{"compound": "solid V(C5H5)2F", "system": "molecular crystal, space group P2/c, 4 formula units per primitive cell", "method": "r2SCAN+rVV10//rev-vdW-DF2", "remark": "the same calculation in rev-vdW-DF2 missed its lab check on differences between like compounds; melting and decomposition are ignored", "decadic logarithm of the saturation pressure p_sat in Pa at 25 °C": -3.1, "decadic logarithm of the saturation pressure p_sat in Pa at 50 °C": -1.6, "decadic logarithm of the saturation pressure p_sat in Pa at 100 °C": 0.7, "decadic logarithm of the saturation pressure p_sat in Pa at 150 °C": 2.4, "sublimation point at 1 Torr [K]": 414}
{"compound": "solid AlCe(OtBu)7", "system": "molecular crystal, space group R3, 1 formula unit per primitive cell", "method": "r2SCAN+rVV10//rev-vdW-DF2", "remark": "the same calculation in rev-vdW-DF2 missed its lab check on differences between like compounds; melting and decomposition are ignored", "decadic logarithm of the saturation pressure p_sat in Pa at 25 °C": -8.2, "decadic logarithm of the saturation pressure p_sat in Pa at 175 °C": 0.6, "decadic logarithm of the saturation pressure p_sat in Pa at 225 °C": 2.4, "decadic logarithm of the saturation pressure p_sat in Pa at 275 °C": 3.8, "sublimation point at 1 Torr [K]": 490}
{"compound": "solid Ca(C9H10BN6)2 (C9H10BN6 has SMILES c1cnn([BH-](n2cccn2)n2cccn2)c1)", "system": "molecular crystal, space group P21/c, 4 formula units per primitive cell, hypothetical packing copied from the Sr analogue", "method": "PBE0-D4//rev-vdW-DF2", "remark": "the same calculation in rev-vdW-DF2 missed its lab check on differences between like compounds; melting and decomposition are ignored; this method overstates metal-organics' vapor pressures, on average over tenfold", "decadic logarithm of the saturation pressure p_sat in Pa at 25 °C": -6.7, "decadic logarithm of the saturation pressure p_sat in Pa at 125 °C": -0.1, "decadic logarithm of the saturation pressure p_sat in Pa at 175 °C": 2.0, "decadic logarithm of the saturation pressure p_sat in Pa at 225 °C": 3.8, "sublimation point at 1 Torr [K]": 451}
{"compound": "solid W(C9H14N2)(CO)5 (C9H14N2 has SMILES C=CCN1[C-]=[N+](CC=C)CC1)", "system": "molecular crystal, space group P21/c, 4 formula units per primitive cell", "method": "r2SCAN-D4//rev-vdW-DF2", "remark": "the same calculation in rev-vdW-DF2 missed its lab check on differences between like compounds; melting and decomposition are ignored; this method overstates metal-organics' vapor pressures, on average over tenfold", "decadic logarithm of the saturation pressure p_sat in Pa at 25 °C": -2.0, "decadic logarithm of the saturation pressure p_sat in Pa at 75 °C": 1.0, "decadic logarithm of the saturation pressure p_sat in Pa at 125 °C": 3.2, "decadic logarithm of the saturation pressure p_sat in Pa at 175 °C": 4.9, "sublimation point at 1 Torr [K]": 373}
{"compound": "solid C8H18S2Te (SMILES CC(C)(C)S[Te]SC(C)(C)C)", "system": "molecular crystal, space group C2/c, 2 formula units per primitive cell", "method": "r2SCAN+rVV10//rev-vdW-DF2", "remark": "the same calculation in rev-vdW-DF2 missed its lab check on differences between like compounds; melting and decomposition are ignored", "decadic logarithm of the saturation pressure p_sat in Pa at 25 °C": -0.8, "decadic logarithm of the saturation pressure p_sat in Pa at 50 °C": 0.6, "decadic logarithm of the saturation pressure p_sat in Pa at 100 °C": 2.7, "decadic logarithm of the saturation pressure p_sat in Pa at 150 °C": 4.3, "sublimation point at 1 Torr [K]": 358}
{"compound": "solid C9H20BN (SMILES [BH3-][N+]12CCCCC1CCCC2)", "system": "molecular crystal, space group Pnma, 4 formula units per primitive cell", "method": "r2SCAN-D4//rev-vdW-DF2", "remark": "the same calculation in rev-vdW-DF2 missed its lab check on differences between like compounds; melting and decomposition are ignored", "decadic logarithm of the saturation pressure p_sat in Pa at 25 °C": 0.6, "decadic logarithm of the saturation pressure p_sat in Pa at 50 °C": 1.8, "decadic logarithm of the saturation pressure p_sat in Pa at 100 °C": 3.5, "decadic logarithm of the saturation pressure p_sat in Pa at 150 °C": 4.9, "sublimation point at 1 Torr [K]": 332}
{"compound": "solid Ga2(C5H10N)2(Me)4 (C5H10N has SMILES [NH-]C1CCCC1)", "system": "molecular crystal, space group P21, hypothetical packing copied from the Al analogue", "method": "r2SCAN-D4//rev-vdW-DF2", "remark": "the same calculation in rev-vdW-DF2 missed its lab check on differences between like compounds; melting and decomposition are ignored; this method overstates metal-organics' vapor pressures, on average over tenfold", "decadic logarithm of the saturation pressure p_sat in Pa at 25 °C": -1.2, "decadic logarithm of the saturation pressure p_sat in Pa at 75 °C": 1.5, "decadic logarithm of the saturation pressure p_sat in Pa at 125 °C": 3.6, "decadic logarithm of the saturation pressure p_sat in Pa at 175 °C": 5.2, "sublimation point at 1 Torr [K]": 361}
{"compound": "solid Gd(C5HMe4)3 (C5HMe4 has SMILES Cc1c(C)c(C)[cH-]c1C)", "system": "molecular crystal, space group R-3, 2 formula units per primitive cell, hypothetical packing copied from the Y analogue", "method": "PBE0-D4//rev-vdW-DF2", "remark": "the same calculation in rev-vdW-DF2 missed its lab check on differences between like compounds; melting and decomposition are ignored; this method overstates metal-organics' vapor pressures, on average over tenfold", "decadic logarithm of the saturation pressure p_sat in Pa at 25 °C": -3.6, "decadic logarithm of the saturation pressure p_sat in Pa at 200 °C": 4.1, "decadic logarithm of the saturation pressure p_sat in Pa at 250 °C": 5.3, "decadic logarithm of the saturation pressure p_sat in Pa at 300 °C": 6.3, "sublimation point at 1 Torr [K]": 411}
{"compound": "solid Os(cod)(C7H7F) (C7H7F has SMILES Cc1ccc(F)cc1)", "system": "molecular crystal, space group P21/c, 4 formula units per primitive cell, hypothetical packing copied from the Ru analogue, an ordered model of a disordered crystal", "method": "rev-vdW-DF2", "remark": "this method missed its lab check on differences between like compounds; melting and decomposition are ignored; this method overstates metal-organics' vapor pressures, on average over tenfold; this functional's sublimation energies depend on the pseudopotentials", "decadic logarithm of the saturation pressure p_sat in Pa at 25 °C": -2.5, "decadic logarithm of the saturation pressure p_sat in Pa at 75 °C": 0.2, "decadic logarithm of the saturation pressure p_sat in Pa at 125 °C": 2.2, "decadic logarithm of the saturation pressure p_sat in Pa at 175 °C": 3.7, "sublimation point at 1 Torr [K]": 397}
{"compound": "solid Dy(thd)3(bipy)", "system": "molecular crystal, space group P-1, 2 formula units per primitive cell", "method": "rev-vdW-DF2", "remark": "this method missed its lab check on differences between like compounds; melting and decomposition are ignored; this method overstates metal-organics' vapor pressures, on average over tenfold; this functional's sublimation energies depend on the pseudopotentials", "decadic logarithm of the saturation pressure p_sat in Pa at 25 °C": -12.5, "decadic logarithm of the saturation pressure p_sat in Pa at 175 °C": -0.7, "decadic logarithm of the saturation pressure p_sat in Pa at 225 °C": 1.6, "decadic logarithm of the saturation pressure p_sat in Pa at 275 °C": 3.5, "sublimation point at 1 Torr [K]": 510}
{"compound": "solid Al2(C8H15N2)2(Et)4 (C8H15N2 has SMILES CCC(C)N=C1CCC[N-]1)", "system": "molecular crystal, space group P21/c, 2 formula units per primitive cell", "method": "r2SCAN+rVV10//rev-vdW-DF2", "remark": "the same calculation in rev-vdW-DF2 missed its lab check on differences between like compounds; melting and decomposition are ignored", "decadic logarithm of the saturation pressure p_sat in Pa at 25 °C": -5.6, "decadic logarithm of the saturation pressure p_sat in Pa at 100 °C": -0.7, "decadic logarithm of the saturation pressure p_sat in Pa at 150 °C": 1.6, "decadic logarithm of the saturation pressure p_sat in Pa at 200 °C": 3.4, "sublimation point at 1 Torr [K]": 436}
{"compound": "solid Ru(C17H29)(CO)2H (C17H29 has SMILES CC(C)c1c[c-](C(C)C)c(C(C)C)c1C(C)C)", "system": "molecular crystal, space group C2/c, 4 formula units per primitive cell, an ordered model of a disordered crystal", "method": "rev-vdW-DF2", "remark": "this method missed its lab check on differences between like compounds; melting and decomposition are ignored; this method overstates metal-organics' vapor pressures, on average over tenfold; this functional's sublimation energies depend on the pseudopotentials", "decadic logarithm of the saturation pressure p_sat in Pa at 25 °C": -2.8, "decadic logarithm of the saturation pressure p_sat in Pa at 75 °C": 0.1, "decadic logarithm of the saturation pressure p_sat in Pa at 125 °C": 2.3, "decadic logarithm of the saturation pressure p_sat in Pa at 175 °C": 3.9, "sublimation point at 1 Torr [K]": 394}
{"compound": "solid Fe2(C3H6Se2)(CO)6 (C3H6Se2 has SMILES [Se-]CCC[Se-])", "system": "molecular crystal, space group P21, 2 formula units per primitive cell, an ordered model of a disordered crystal", "method": "PBE0-D4//rev-vdW-DF2", "remark": "the same calculation in rev-vdW-DF2 missed its lab check on differences between like compounds; melting and decomposition are ignored; this method overstates metal-organics' vapor pressures, on average over tenfold", "decadic logarithm of the saturation pressure p_sat in Pa at 25 °C": -0.1, "decadic logarithm of the saturation pressure p_sat in Pa at 75 °C": 2.4, "decadic logarithm of the saturation pressure p_sat in Pa at 125 °C": 4.2, "sublimation point at 1 Torr [K]": 343}
{"compound": "solid MgNb2(C2H6O)2(OEt)12 (C2H6O has SMILES CCO)", "system": "molecular crystal, space group P-1, 1 formula unit per primitive cell, an ordered model of a disordered crystal", "method": "r2SCAN-D4//rev-vdW-DF2", "remark": "the same calculation in rev-vdW-DF2 missed its lab check on differences between like compounds; melting and decomposition are ignored; this method overstates metal-organics' vapor pressures, on average over tenfold", "decadic logarithm of the saturation pressure p_sat in Pa at 25 °C": -3.0, "decadic logarithm of the saturation pressure p_sat in Pa at 125 °C": 3.4, "decadic logarithm of the saturation pressure p_sat in Pa at 175 °C": 5.5, "decadic logarithm of the saturation pressure p_sat in Pa at 225 °C": 7.2, "sublimation point at 1 Torr [K]": 372}
{"compound": "solid Mn(C10H27Si3)(C9H21Si2) (C10H27Si3 has SMILES C[Si](C)(C)[C-]([Si](C)(C)C)[Si](C)(C)C, C9H21Si2 has SMILES C[Si](C)(C)C=C[CH-][Si](C)(C)C)", "system": "molecular crystal, space group P-1, 2 formula units per primitive cell", "method": "PBE0-D4//rev-vdW-DF2", "remark": "the same calculation in rev-vdW-DF2 missed its lab check on differences between like compounds; melting and decomposition are ignored; this method overstates metal-organics' vapor pressures, on average over tenfold", "decadic logarithm of the saturation pressure p_sat in Pa at 25 °C": -2.3, "decadic logarithm of the saturation pressure p_sat in Pa at 125 °C": 2.9, "decadic logarithm of the saturation pressure p_sat in Pa at 175 °C": 4.5, "decadic logarithm of the saturation pressure p_sat in Pa at 225 °C": 5.9, "sublimation point at 1 Torr [K]": 380}
{"compound": "solid [In(acac)3] complex", "system": "molecular crystal, space group P21/c, 4 formula units per primitive cell, hypothetical packing copied from the Cr analogue", "method": "r2SCAN-D4//rev-vdW-DF2", "remark": "the same calculation in rev-vdW-DF2 missed its lab check on differences between like compounds; melting and decomposition are ignored; this method overstates metal-organics' vapor pressures, on average over tenfold; a very soft mode may overstate the entropy and pressure", "decadic logarithm of the saturation pressure p_sat in Pa at 25 °C": -1.7, "decadic logarithm of the saturation pressure p_sat in Pa at 75 °C": 1.5, "decadic logarithm of the saturation pressure p_sat in Pa at 125 °C": 3.9, "decadic logarithm of the saturation pressure p_sat in Pa at 175 °C": 5.7}
{"compound": "solid Ni(C10H20N3S2)2 (C10H20N3S2 has SMILES CCN(CC)C(=S)N=C([S-])N(CC)CC)", "system": "molecular crystal, space group P-1, 2 formula units per primitive cell", "method": "rev-vdW-DF2", "remark": "this method missed its lab check on differences between like compounds; melting and decomposition are ignored; this method overstates metal-organics' vapor pressures, on average over tenfold; a very soft mode may overstate the entropy and pressure; this functional's sublimation energies depend on the pseudopotentials", "decadic logarithm of the saturation pressure p_sat in Pa at 275 °C": 0.4}
{"compound": "SeOF2 as a crystalline solid", "system": "molecular crystal, space group Pca21, 4 formula units per primitive cell", "method": "rev-vdW-DF2", "remark": "this method missed its lab check on differences between like compounds; melting and decomposition are ignored; the crystal's bond lengths may be wrong, to judge by measurements; this functional's sublimation energies depend on the pseudopotentials", "decadic logarithm of the saturation pressure p_sat in Pa at -50 °C": -0.1, "decadic logarithm of the saturation pressure p_sat in Pa at 0 °C": 2.5, "decadic logarithm of the saturation pressure p_sat in Pa at 25 °C": 3.5, "decadic logarithm of the saturation pressure p_sat in Pa at 50 °C": 4.4, "sublimation point at 1 Torr [K]": 264}
{"compound": "Mn(C11H12N)(CO)3 as a crystalline solid", "system": "molecular crystal, space group P-1, 2 formula units per primitive cell", "method": "r2SCAN+rVV10//rev-vdW-DF2", "remark": "the same calculation in rev-vdW-DF2 missed its lab check on differences between like compounds; melting and decomposition are ignored", "decadic logarithm of the saturation pressure p_sat in Pa at 25 °C": -4.0, "decadic logarithm of the saturation pressure p_sat in Pa at 75 °C": -1.0, "decadic logarithm of the saturation pressure p_sat in Pa at 125 °C": 1.2, "decadic logarithm of the saturation pressure p_sat in Pa at 175 °C": 2.9, "sublimation point at 1 Torr [K]": 424}
{"compound": "solid Cu2(C9H19N2O)2 (C9H19N2O has SMILES CCOC(=NC(C)C)[N-]C(C)C)", "system": "molecular crystal, space group P21/c, 2 formula units per primitive cell", "method": "r2SCAN+rVV10//rev-vdW-DF2", "remark": "the same calculation in rev-vdW-DF2 missed its lab check on differences between like compounds; melting and decomposition are ignored; a very soft mode may overstate the entropy and pressure", "decadic logarithm of the saturation pressure p_sat in Pa at 25 °C": -7.3, "decadic logarithm of the saturation pressure p_sat in Pa at 100 °C": -1.7, "decadic logarithm of the saturation pressure p_sat in Pa at 150 °C": 0.9, "decadic logarithm of the saturation pressure p_sat in Pa at 200 °C": 2.9}
{"compound": "solid Fe(C14H15)(C5Me5) (C14H15 has SMILES Cc1c2c(c(C)[c-]3cccc13)CCC2)", "system": "molecular crystal, space group P-1, 2 formula units per primitive cell", "method": "r2SCAN+rVV10//rev-vdW-DF2", "remark": "the same calculation in rev-vdW-DF2 missed its lab check on differences between like compounds; melting and decomposition are ignored", "decadic logarithm of the saturation pressure p_sat in Pa at 25 °C": -6.6, "decadic logarithm of the saturation pressure p_sat in Pa at 125 °C": -0.6, "decadic logarithm of the saturation pressure p_sat in Pa at 175 °C": 1.4, "decadic logarithm of the saturation pressure p_sat in Pa at 225 °C": 3.0, "sublimation point at 1 Torr [K]": 470}
{"compound": "solid Fe2(C4H8Se2)(CO)6 (C4H8Se2 has SMILES CC(C[Se-])C[Se-])", "system": "molecular crystal, space group Pnma, 4 formula units per primitive cell", "method": "PBE0-D4//rev-vdW-DF2", "remark": "the same calculation in rev-vdW-DF2 missed its lab check on differences between like compounds; melting and decomposition are ignored; this method overstates metal-organics' vapor pressures, on average over tenfold", "decadic logarithm of the saturation pressure p_sat in Pa at 25 °C": -0.6, "decadic logarithm of the saturation pressure p_sat in Pa at 50 °C": 0.7, "decadic logarithm of the saturation pressure p_sat in Pa at 100 °C": 2.8, "decadic logarithm of the saturation pressure p_sat in Pa at 150 °C": 4.5, "sublimation point at 1 Torr [K]": 355}